* wurtzite AlN, lithium-on-aluminum substitution paired with a lithium-on-aluminum substitution, in its lowest form at each charge: hybrid DFT (HSE06) (remark: the spin is unsure; not checked against measurements) change in charged-state formation energy at EF = VBM, q = -1, hydrostatic ΔV/V = -1.5% 168 meV, change in charged-state formation energy at EF = VBM, q = -1, hydrostatic ΔV/V = +1.5% -186 meV, change in defect formation energy at -2% biaxial strain in the (001) plane for charge state -1, with the Fermi level at the VBM 346 meV, change in defect formation energy at +2% biaxial strain in the (001) plane for charge state -1, with the Fermi level at the VBM -575 meV, ΔE_form (-1% strain, uniaxial stress ∥ [100], q = -1, EF at VBM, most stable orientation) -36 meV, ΔE_form (+1% strain, uniaxial stress ∥ [100], q = -1, EF at VBM, most stable orientation) -157 meV
* the reaction CHC(O)CHC(O)O* + O* → CC(O)CHC(O)O* + OH* on Pt(111): r2SCAN+rVV10//rev-vdW-DF2 (remark: the same calculation in rev-vdW-DF2 missed its lab check) transition-state energy relative to the separately adsorbed reactants 1.61 eV
* sapphire (Al2O3), hafnium-on-aluminum substitution paired with a hafnium-on-aluminum substitution, charge 0, spin 1, about Ci symmetry, nucleus: Al with 6 O at 1.84 to 1.99 Å, 3.27 Å from the atom with the most spin, mean of 2 alike: DD-PBE0 on HSE06 geometries (remark: the ground state is unsure; the isotropic part lacks core polarization) isotropic hyperfine parameter a for ²⁷Al 12.3 MHz, ²⁷Al anisotropic hyperfine constant b (A∥ = a + 2b) 0.48 MHz
* Al1 Rh1 in #221, palladium diffusing by the vacancy mechanism, on Rh's site, paired with a vacancy of Rh: DFT (r2SCAN) palladium Bader net charge in the minimum-energy state -2.06 e, magnetic moment of the palladium atom in the minimum-energy configuration 0 Bohr magnetons, relaxation volume in the lowest-energy state -2.2 Å^3, d_min(Pd-Al) in the lowest-energy configuration 2.59 Å, d_min(Pd-Rh) in the lowest-energy configuration 2.95 Å
* Ti(C6H6)2(ads) → Ti(C6H6)(ads) + C6H6(ads) on Si-terminated TiSi2(111) (C54 phase) precovered with 8.8×10¹⁴ Cl atoms/cm², 1.82 nm² cell: r2SCAN+rVV10//rev-vdW-DF2 (remark: the same calculation in rev-vdW-DF2 missed its lab check on clean surfaces' barriers; the surface itself rearranges; an adsorbed state may be short-lived; the layer has a lower arrangement that the search missed; the barrier may be far too high, as the path may not begin at the reactant's lowest pose; the layer rearranges into a higher form than its reference, and a lower one may exist; may include a further rebuilding of the surface; DFT didn't follow the whole path) activation energy from the adsorbed reactant 0.29 eV
* amorphous In2O3, O atom (bonded to 4 In; 3.57 Å from the defect) at interstitial H (charge -1; as a hydroxyl; nearest metals In at 2.5 Å, In at 2.6 Å, In at 2.8 Å, In at 2.9 Å and In at 3.0 Å): DFT (r2SCAN) (remark: such values missed their lab check; a learned potential made the glass; it may ionize in a larger cell; metals trap two of the electrons, and in HSE06 such forms are almost never as stable as charge +1; includes a lasting rearrangement of the glass) NQCC C_Q for ¹⁷O 1.08 MHz, electric field gradient asymmetry parameter 0.68
* amorphous Al2O3/amorphous InGa3Zn2O8 heterostructure, interstitial O (charge 0; 0.9 Å into the amorphous InGa3Zn2O8 from the interface; nearest its centre are O at 0.0 Å, O at 1.5 Å and Al at 1.9 Å) in a stack: PBEsol on HSE06 geometries (remark: atoms' shifts narrowly missed their lab check; one small model of the interface) initial-state shift in the 2p binding energy of one gallium atom caused by the defect centered 2.8 Å away 0.17 eV, initial-state shift in the 1s binding energy of one oxygen atom caused by the defect centered 2.9 Å away 0.15 eV, defect-caused initial-state shift of the O 1s binding energy averaged over the 2 atoms 3.0 Å from the defect's center that form the 3rd highest-valued of 3 sorts there -0.08 eV, initial-state ΔBE(O 1s) due to the defect (single atom, 2nd highest ΔBE of 3 site types 3.0 Å from defect center) -0.03 eV, defect-induced O 1s BE shift without final-state effects (one atom 3.0 Å from the defect center, maximum signed value of the 3 site types there) 0.22 eV, initial-state shift in the 2p binding energy of one aluminum atom caused by the defect centered 3.0 Å away 0.04 eV
* (0001) face of ruthenium with 25% of its hcp hollows filled by oxygen in a 2×2 superstructure, C atom (bonded to 3 H and C; one of 6 alike) of intact adsorbed 2,2,6,6-tetramethyl-3,5-heptanedione (enol), coverage 0.57 per nm²: r2SCAN ΔSCF on r2SCAN+rVV10 geometries (remark: its lab check passed, but had no case like this) binding energy of the C 1s photoemission line (zero at the Fermi level, calibrated using one measured line) 284.85 eV
* hydroxylated α-cristobalite SiO2(101) with 4.9 single silanols per nm², reaction O-Co(C5H5)* + HCOOH → O-Co(O2CH)* + CpH (co-reactant's ligand exchange; following O-H* + CoCp2 → O-Co(C5H5)* + CpH; the grafted Co is bonded to one O and one OH of the surface), 1.63 nm² cell: HSE06-D3(BJ)//r2SCAN+rVV10 (remark: not checked against measurements; its electronic state is in doubt; the reference surface isn't in its lowest form) pre-reaction adsorption energy, negative when bound -0.80 eV, ΔE_rxn from the separated reactants to the separated products -0.40 eV, reaction energy at the most stable site found, from separated reactants to separated products -0.49 eV, reaction energy from separated reactants to adsorbed products, before desorption -0.59 eV
* HCOO(a) → HCO(a) + O(a) on the Rh(100) facet: harmonic transition-state theory on r2SCAN+rVV10//rev-vdW-DF2 (remark: the same calculation in rev-vdW-DF2 missed its lab check on barriers) decadic logarithm of the forward rate coefficient in s⁻¹ at 200 °C 3.1, decadic logarithm of the forward rate coefficient in s⁻¹ at 300 °C 4.7, decadic logarithm of the forward rate coefficient in s⁻¹ at 400 °C 5.8, base-10 logarithm of the per-site reverse rate constant in s⁻¹ at 300 °C and unit coverages 3.0
* I_S-doped wurtzite CdS (P63mc, 2.78% of S sites, 5.5×10²⁰ cm⁻³), periodic array of neutral dopants, at the undoped r2SCAN+rVV10 lattice, no spin-orbit coupling: HSE06 on r2SCAN geometries (remark: not checked against measurements) EF − EC (rigid-band approximation, undoped host at the same electron concentration) 0.954 eV, Fermi-level DOS of the undoped crystal in the rigid-band approximation (RBA) at the same electron density n 1.2e+21 per eV per cm³
* Mg1 O1 in #225, platinum-on-magnesium substitution, charge -1, spin 1/2, about D4h symmetry, nucleus: Pt with 6 O at 2.24 to 2.45 Å, part of the defect and with the most spin: hybrid DFT (HSE06) (remark: transition-metal guests' couplings missed their lab check; much of the isotropic part may be the PAW potential's error; the orbital term is left out, and may be large) smallest-magnitude principal value of the ¹⁹⁵Pt hyperfine tensor -2314 MHz, middle-magnitude principal ¹⁹⁵Pt HFCC -2314 MHz, ¹⁹⁵Pt hyperfine A-tensor eigenvalue of greatest magnitude -3191 MHz, core-polarization contribution to the isotropic ¹⁹⁵Pt hyperfine coupling -1555 MHz